First-principles data

At the r²SCAN level, Sr2Ni9Zn in Cmmm shows a bulk modulus of 119 GPa.
At the r²SCAN level, a neutral O vacancy in ZnAl10O16 in Cm shows a change of the net moment by a vacancy of 0.00 μB.
According to a hydrogen-like model (on r2SCAN+rVV10's band mass), the Al$_\text{i}$ defect in CdHg$_{2}$SeTe$_{2}$ in Cmc2$_{1}$ (remark: a hydrogen-like estimate) has a defect's donor level, below the conduction-band bottom of 0.00 eV and a defect's deepest level, from the nearer band edge of 0.03 eV.
According to r²SCAN, the (101) surface of ZrMoMn in Cmcm has a work function of 3.80 eV.
At the r²SCAN level, the (211) surface of SrGeO3 in Pm-3m shows a surface energy of 1.00 J/m2.
According to r2SCAN+rVV10, Cd$_{4}$LiSe$_{3}$Te in R3m (spin polarisation off) has a volume of 28.1 Å³/atom.
According to r²SCAN, the Ti-Zn compound TiZn in Fd$\bar{3}$m has a shear modulus of 43 GPa and a Young's modulus of 115 GPa.
At the r2SCAN+rVV10 level, tetragonal CaO$_{3}$Ti shows a net magnetic moment of 0.00 μB/atom.